Simulation summary

monoclinic Mg2CaAsP (space group P2/c); r2SCAN; magnetic moment per atom: 0.00 μB/atom
tetragonal MgCa4Se5 (space group I4/m); G0W0@r²SCAN (with r²SCAN's spin-orbit coupling added); smallest direct bandgap in single-shot GW (G₀W₀) with spin–orbit effects: 4.30 eV; calculated difference between the direct and fundamental band gaps (G0W0+SOC): 0.26 eV
trigonal ordered In0.2Al0.8 (space group P-3); r2SCAN; mass density: 4.07 g/cm^3; ΔE vs. competing phases: 42 meV per atom; cohesive energy: 3.31 eV/atom; DOS at the Fermi level: 0.40 per eV per atom
orthorhombic IrHf2LuGeAs (space group Pmmn); r2SCAN; formation energy per atom: -1.12 eV/atom
tetragonal AlFe3Si2 (1 1 0) surface (space group P4/mmm), no spin; r2SCAN; γ_surf: 2.45 J/m^2
Sc2GeTe (space group R-3m); r2SCAN; mass density: 5.15 g/cm^3; ΔE vs. competing phases: 20 meV per atom; cohesive energy: 4.73 eV/atom; DOS at the Fermi level: 0.13 per eV per atom
D023-Ga3Zr; r2SCAN; mass density: 7.32 g/cm^3; ΔE vs. competing phases: -40 meV per atom; cohesive energy: 4.07 eV/atom; DOS at the Fermi level: 0.21 per eV per atom
tetragonal Ta2LaNaO7 (1 1 2) surface (space group P4122); r2SCAN; γ_surf: 1.40 J/m^2
monoclinic Sc2TeI4 (space group C2/m); r²SCAN+rVV10; G: 10 GPa; Young modulus: 26 GPa
orthorhombic MgCaSiS4 (space group Pnma); r²SCAN+U ΔSCF, scaled to measurement; estimated lowest 4f→5d absorption energy of Ce³⁺: 2.78 eV
Hf2SnN MAX phase (space group P63/mmc); r2SCAN; mass density: 12.24 g/cm^3; cohesive energy: 6.28 eV/atom; DOS at the Fermi level: 0.374 per eV per atom
chalcopyrite BeGeAs2; r2SCAN; formation energy per atom: -0.24 eV/atom